Simulation summary

| formula | method | remark | result |
|---|---|---|---|
| a-GeTeSe (atomic ratio Ge:Te:Se = 42:29:29) | r2SCAN+rVV10 | a learned potential made the glass | Born effective charge averaged over Ge atoms 2.25 e; Born effective charge averaged over Se atoms -1.97 e; Born effective charge averaged over Te atoms -1.28 e |
| a-Zr19.3Ti10Si4O66.7 | r2SCAN+rVV10 | a learned potential made the glass | Born effective charge averaged over O atoms -2.49 e; Born effective charge averaged over Si atoms 3.75 e; Born effective charge averaged over Ti atoms 4.85 e; Born effective charge averaged over Zr atoms 5.29 e |
| amorphous Al66Nb27Hf7 oxide | r2SCAN+rVV10 | a learned potential made the glass | Born effective charge averaged over Al atoms 3.05 e; Born effective charge averaged over Hf atoms 4.98 e; Born effective charge averaged over Nb atoms 5.38 e; Born effective charge averaged over O atoms -2.12 e |
| a-Si19.3B13.3Sr4.4O63 | r2SCAN+rVV10 | a learned potential made the glass | Born effective charge averaged over B atoms 2.18 e; Born effective charge averaged over O atoms -1.61 e; Born effective charge averaged over Si atoms 3.21 e; Born effective charge averaged over Sr atoms 2.41 e |
| a-Ge24.5Nb5.9Bi2.3O67.3 | r2SCAN+rVV10 | a learned potential made the glass; the cells have voids | Born effective charge averaged over Bi atoms 3.36 e; Born effective charge averaged over Ge atoms 3.49 e; Born effective charge averaged over Nb atoms 5.18 e; Born effective charge averaged over O atoms -1.84 e |
| a-Si–La–Al–O–N (27.8 at.% Si, 7.9 at.% La, 5.8 at.% Al, 23.4 at.% O and 35.1 at.% N) | r2SCAN+rVV10 | a learned potential made the glass | Born effective charge averaged over Al atoms 2.72 e; Born effective charge averaged over La atoms 4.01 e; Born effective charge averaged over N atoms -2.46 e; Born effective charge averaged over O atoms -2.12 e; Born effective charge averaged over Si atoms 3.20 e |
| amorphous Ti75Bi25 oxide | r2SCAN+rVV10 | a learned potential made the glass | Born effective charge averaged over Bi atoms 4.66 e; Born effective charge averaged over O atoms -2.74 e; Born effective charge averaged over Ti atoms 5.30 e |
| a-Hf–Al–O–N (31.9 at.% Hf, 3.5 at.% Al, 55.5 at.% O and 9 at.% N) | r2SCAN+rVV10 | a learned potential made the glass | Born effective charge averaged over Al atoms 2.93 e; Born effective charge averaged over Hf atoms 4.90 e; Born effective charge averaged over N atoms -3.04 e; Born effective charge averaged over O atoms -2.50 e |